Simulation summary

At the PET-OMAD-S (machine-learned potential) level, monoclinic CdHgMg<sub>4</sub>S<sub>2</sub>Te<sub>3</sub>Se (space group #8) (1 + 1 superlattice) shows a Debye temperature from elastic constants of 187.2 K. According to MACE-MPA-0 (machine-learned potential), orthorhombic NbRuO<sub>4</sub> (space group #65) (1 + 1 superlattice) has a Debye temperature from elastic constants of 458.7 K. At the PET-OMat-S (machine-learned potential) level, Cd5Y (space group Cmmm) shows a Debye temperature from elastic constants of 160.1 K. At the PBEsol level, rhombohedral TiGaRuIr (space group #166) (2 + 2 superlattice) shows a Debye temperature from elastic constants of 433.0 K. According to SevenNet-0 (machine-learned potential), Ti4AlGaO2 (space group P-6m2) (1 + 1 superlattice) has a Debye temperature from elastic constants of 429.5 K. According to SevenNet-l3i5+D3(BJ) (machine-learned potential), monoclinic Lu<sub>2</sub>TaNbO<sub>8</sub> (space group #5) (1 + 1 superlattice) has a Debye temperature from elastic constants of 410.6 K. According to GFN1-xTB (tight binding), tetragonal Ga<sub>4</sub>P<sub>2</sub>AsSb (space group #82) has a Debye temperature from elastic constants of 298.4 K. According to r²SCAN, trigonal CsKBa<sub>2</sub>Sb<sub>2</sub> (space group #164) (1 + 1 superlattice) has a Debye temperature from elastic constants of 167.6 K. According to PET-OMat-S (machine-learned potential), orthorhombic BaCaCu<sub>2</sub>AsSb (space group #51) (1 + 1 superlattice) has a Debye temperature from elastic constants of 264.1 K. According to PET-OMAD-S (machine-learned potential), Ca₂Ba₂SeSTe₂ (space group Pm, #6) (1:1 superlattice) has a Debye temperature from elastic constants of 233.7 K. At the PET-MAD-S 1.6 (machine-learned potential) level, Ti2MgZnGa2 (space group P-6m2) (1 + 1 superlattice) shows a Debye temperature from elastic constants of 428.6 K. According to EAM (force field), orthorhombic FePd<sub>5</sub> (space group #65) has a Debye temperature from elastic constants of 304.4 K.